{"compound": "the reaction Ru(dmpd)2* + H* → Ru(dmpd)* + Hdmpd* on Ru(10-11)", "system": "Hdmpd: 2,4-dimethyl-1,3-pentadiene, dmpd: 2,4-dimethylpentadienyl", "method": "harmonic transition-state theory on r2SCAN+rVV10//rev-vdW-DF2", "remark": "the same calculation in rev-vdW-DF2 missed its lab check on barriers; the path may rise further; a lower path, on which other bonds change too, may exist; only an estimate, as no saddle converged", "log10(kf/s⁻¹) at 200 °C, per site at unit coverages": 9.7, "log10(kf/s⁻¹) at 300 °C, per site at unit coverages": 10.2, "log10(kf/s⁻¹) at 400 °C, per site at unit coverages": 10.6, "log10(k_rev/s⁻¹) at 300 °C, per site at unit coverages": -19.9}